r2SCAN + SOC predicts that monoclinic C$_{15}$H$_{14}$N$_{4}$O in P2$_{1}$ has a spin-orbit-induced spin splitting in the valence band of 0.00 meV and a conduction-band spin splitting of 0.00 meV.
r2SCAN+U+rVV10 predicts that monoclinic potassium iron palladium bromide KFe$_{2}$PdBr$_{8}$ in Cm has a formation enthalpy of -0.79 eV per atom.